## rhombohedral yttrium magnesium nickel oxide Y2MgNiO6 [No. 148]
r2SCAN+U results
ρ_calc: 5.60 g/cm3
E_hull (compound itself excluded from the hull): 53 meV/atom

## monoclinic lithium holmium oxide LiHoO2 [No. 14]
DFT-r2SCAN results
ρ_calc: 6.67 g/cm3
E_hull (compound itself excluded from the hull): 13 meV/atom

## orthorhombic Ga3BiO6F2 [No. 65]
optB86b-vdW results
ρ_calc: 6.77 g/cm3
E_hull (compound itself excluded from the hull): 102 meV/atom

## trigonal AgYAsBr [No. 164]
r2SCAN+rVV10 results
ρ_calc: 5.76 g/cm3
cohesive energy: 4.26 eV atom⁻¹

## Ba6Mo5O20(BO3) [P-1]
r2SCAN+U results
ρ_calc: 4.70 g/cm3
E_hull (compound itself excluded from the hull): 40 meV/atom

## orthorhombic barium calcium ruthenium oxide BaCa2Ru2O7 [No. 36]
r2SCAN+rVV10 results
ρ_calc: 5.80 g/cm3
E_hull (compound itself excluded from the hull): 53 meV/atom
cohesive energy: 5.61 eV atom⁻¹
total DOS at the Fermi energy: 0.21 per eV per atom

## YNiGe2 [Cmcm]
DFT-r2SCAN results
ρ_calc: 6.91 g/cm3
E_hull (compound itself excluded from the hull): -16 meV/atom
cohesive energy: 4.88 eV atom⁻¹
total DOS at the Fermi energy: 0.39 per eV per atom

## LaPt3 [Pm-3m]
DFT-r2SCAN results
ρ_calc: 16.07 g/cm3
E_hull (compound itself excluded from the hull): 141 meV/atom
cohesive energy: 6.13 eV atom⁻¹
total DOS at the Fermi energy: 0.58 per eV per atom

## triclinic ordered Hf0.5Ti0.5O2 [No. 2]
DFT-r2SCAN results
ρ_calc: 7.40 g/cm3
E_hull (compound itself excluded from the hull): 16 meV/atom
cohesive energy: 7.28 eV atom⁻¹
measured: Hf0.5Ti0.5O2 (Pbcn): density 7.21 g/cm³

## orthorhombic barium tin telluride Ba2SnTe4 [No. 40]
r2SCAN+rVV10 results
ρ_calc: 5.34 g/cm3
E_hull (compound itself excluded from the hull): 20 meV/atom
cohesive energy: 3.86 eV atom⁻¹

## rhombohedral B96CO15 [No. 160]
DFT-r2SCAN results
ρ_calc: 2.61 g/cm3
E_hull (compound itself excluded from the hull): 3 meV/atom
cohesive energy: 6.43 eV atom⁻¹

## monoclinic lead terbium tungsten iodide Pb8Tb18WI18 [No. 8], spin-paired calculation
r2SCAN+rVV10 results
ρ_calc: 7.42 g/cm3
total DOS at the Fermi energy: 0.264 per eV per atom

## monoclinic copper palladium sulfide CuPd7S8 [No. 6]
DFT-r2SCAN results
ρ_calc: 6.39 g/cm3
E_hull (compound itself excluded from the hull): 18 meV/atom
cohesive energy: 3.94 eV atom⁻¹
total DOS at the Fermi energy: 0.11 per eV per atom

## TaPt3 [Pmmn]
DFT-r2SCAN results
ρ_calc: 20.40 g/cm3
E_hull (compound itself excluded from the hull): -73 meV/atom
cohesive energy: 7.01 eV atom⁻¹
total DOS at the Fermi energy: 0.50 per eV per atom

## orthorhombic Hf2SbN2 [No. 70]
DFT-r2SCAN results
ρ_calc: 8.73 g/cm3
E_hull (compound itself excluded from the hull): 97 meV/atom
cohesive energy: 6.41 eV atom⁻¹
total DOS at the Fermi energy: 0.15 per eV per atom

## monoclinic Al2Ga3LiTe2Se6 [No. 5]
r2SCAN+rVV10 results
ρ_calc: 4.62 g/cm3
E_hull (compound itself excluded from the hull): 33 meV/atom
cohesive energy: 3.62 eV atom⁻¹

## cubic intermetallic LiRhAl2 [No. 225]
DFT-r2SCAN results
ρ_calc: 5.05 g/cm3
cohesive energy: 4.29 eV atom⁻¹
total DOS at the Fermi energy: 0.349 per eV per atom

## hexagonal tungsten iron silicide W2Fe3Si [No. 194]
DFT-r2SCAN results
ρ_calc: 12.33 g/cm3
E_hull (compound itself excluded from the hull): -8 meV/atom
cohesive energy: 5.92 eV atom⁻¹
total DOS at the Fermi energy: 0.51 per eV per atom

## rhombohedral Mg2Lu2Si2Te [No. 166]
r2SCAN+rVV10 results
ρ_calc: 5.86 g/cm3
E_hull (compound itself excluded from the hull): 78 meV/atom
cohesive energy: 4.31 eV atom⁻¹

## orthorhombic Al2Si2O7 [No. 41]
DFT-r2SCAN results
ρ_calc: 2.61 g/cm3
E_hull (compound itself excluded from the hull): 61 meV/atom
cohesive energy: 6.40 eV atom⁻¹
measured: Al2Si2O7 (metakaolinite): density 2.6 g/cm³ (298 K)

## rhombohedral intermetallic ScZr2Ni2 [No. 148]
DFT-r2SCAN results
ρ_calc: 6.37 g/cm3
E_hull (compound itself excluded from the hull): 88 meV/atom
cohesive energy: 5.25 eV atom⁻¹
total DOS at the Fermi energy: 1.08 per eV per atom

## rhombohedral Lu4GeC2 [No. 166]
r2SCAN+D4 results
ρ_calc: 9.74 g/cm3
E_hull (compound itself excluded from the hull): 69 meV/atom
total DOS at the Fermi energy: 0.26 per eV per atom

## pyrochlore Y2Ge2O7 [Fd-3m]
DFT-PBEsol results
ρ_calc: 5.94 g/cm3
E_hull (compound itself excluded from the hull): -58 meV/atom

## NaZn2Ta2F15 [R-3c]
DFT-r2SCAN results
ρ_calc: 4.62 g/cm3
E_hull (compound itself excluded from the hull): 50 meV/atom
cohesive energy: 4.82 eV atom⁻¹